When GaIBr [P1] is calculated with r²SCAN+rVV10, the splitting of the top two valence bands is 0.22 eV. We ran r²SCAN+rVV10 on Al$_2$HgSe$_3$Te [P1] and found that its splitting of the top two valence bands is 0.09 eV. We ran DFT (r2SCAN) on BrCa$_3$H$_5$ [Cmcm] and found that its splitting of the top two valence bands is 0.87 eV. We ran r²SCAN+rVV10 on Br$_7$Nb$_3$S [P3m1] and found that its splitting of the top two valence bands is 0.00 eV. When Cl$_6$H$_8$N$_2$Pd [Fm$\bar{3}$m] is calculated with r²SCAN+rVV10, the splitting of the top two valence bands is 0.00 eV. We ran r²SCAN+rVV10 on MgSe$_2$Zn [P3m1] and found that its splitting of the top two valence bands is 0.00 eV. When H$_2$Mg$_5$O$_6$ [P$\bar{3}$m1] is calculated with r²SCAN+rVV10, the splitting of the top two valence bands is 0.00 eV. When glaserite-type Cr$_2$K$_3$NaO$_8$ is calculated with DFT (r2SCAN), the splitting of the top two valence bands is 0.00 eV.